Calculated properties

DFT (LDA) gives CoPdNi (P3m1) (remark: doubtful: it includes the strain energy of another functional's geometry) a formation energy per atom of 0.1 eV/atom.
When GaN (P63mc) is measured, a = 3.189, c = 5.185 Å (300 K) and the density is 6.1 g/cm³ (wurtzite, 300 K). DFT-PBE gives wurtzite GaN (P63mc) a unit-cell edge length a of 3.218 Å, a cell length c of 5.242 Å, a mass density of 5.916 g/cm3, an average nearest-neighbor distance ⟨dNN⟩ of 1.967 Å and a mean nearest-neighbour (NN) distance of gallium for a coordination number of 4 of 1.969 Å.
rev-vdW-DF2 predicts that a sheet of Ga2TeSe (two layers, parallel, Te over Se) (remark: doubtful) has an electron affinity of 4.9 eV.
DFT-PBE predicts that CoIr (R-3m) (2 + 2 superlattice) has a net magnetization of 0.9 μB/atom.
DFT-PBE predicts that ordered ZnTe0.25Se0.25S0.5 (P-4m2) (superlattice, 1/1 stacking) has a shear modulus (VRH average) of 28.06 GPa, a VRH Young's modulus of 72.48 GPa, a C11 of 104.7 GPa, a C12 of 25.49 GPa, a C13 of 45.57 GPa and a C33 of 79.47 GPa.
DFT (LDA) predicts that a two-dimensional crystal of TaSSe (bilayer, parallel stacking, Se over S) has a DOS within ~0.2 eV of EF of 0.811 states/eV per atom.
SCAN predicts that ordered Ta0.5Nb0.5As0.25P0.75 (Cm) (superlattice, 1/1 stacking) (remark: doubtful: it includes the strain energy of another functional's geometry) has a formation energy per atom of -0.9 eV/atom.
SevenNet-0 (machine-learned potential) gives NaLiMgGeO4 (C2/m) (2 + 2 superlattice) a bulk modulus B of 98 GPa.
DFT (LDA) predicts that ordered KCl0.5Br0.5 (R-3m) has a hole effective mass (harmonic mean over directions) of 1.374 m₀.
DFT-PBEsol gives ordered TiW0.5Mo0.5Si2 (Pmm2) a DOS within ~0.4 eV of EF of 0.458 states/eV per atom.
optB88-vdW gives a two-dimensional crystal of CaCl2 a formation energy per atom of -2.7 eV/atom.
hybrid DFT (HSE06) gives a two-dimensional crystal of GaSe (parallel-stacked bilayer, Se on top of Se) a theoretical minimum direct energy gap of 2.715 eV.
DFT-PBE predicts that NiNbMo2 (Fm-3m) has a cell volume per atom of 15 A^3/atom.
DFT-PBEsol predicts that Hg4TeSSe2 (P3m1) (2 + 2 superlattice) has a cell volume per atom of 29 A^3/atom.
PET-OMAD-S (machine-learned potential) predicts that TiMoSiGe (P-6m2) (superlattice, 2/2 stacking) has a bulk modulus B of 147 GPa.
PET-OMAD-S (machine-learned potential) predicts that Au3CuSn2Sb2 (P2/m) (superlattice, 1/1 stacking) has a bulk modulus B of 89 GPa.
revPBE+D3(BJ) predicts that a sheet of Al2SeS (two layers, turned 180°, Se over S) (remark: doubtful) has an E_vac − E_VBM of 5.9 eV.
DFT (r2SCAN) gives NbMoSe4 (P-6m2) (remark: doubtful: it includes the strain energy of another functional's geometry) a formation energy per atom of -0.8 eV/atom.
DFT-PBE gives ordered In0.5Ga0.5As0.5P0.5 (P-4m2) (superlattice, 4/4 stacking) a cell volume per atom of 25 A^3/atom.
PBE+D3(BJ) predicts that a two-dimensional crystal of WS2 (double layer, interlayer rotation 180°, S at the W top site) has an E_vac − E_VBM of 5.3 eV.
DFT-PBE predicts that ordered In0.5Al0.5Sb0.25As0.5P0.25 (Pmm2) (superlattice, 3/3 stacking) has a cell volume per atom of 27 A^3/atom.
DFT-PBEsol predicts that Ga3AlN2SbP (Pm) (superlattice, 2/2 stacking) has a DOS within ~0.4 eV of EF of 0.182 states/eV per atom.
PBE+D3(BJ) gives a two-dimensional crystal of ordered InSe0.5S0.5 (remark: doubtful) an electron affinity of 4.6 eV.
DFT-PBE gives MnFeCo2Pt2Ni2 (P4/mmm) (superlattice, 2/2 stacking) a cell volume per atom of 13 A^3/atom.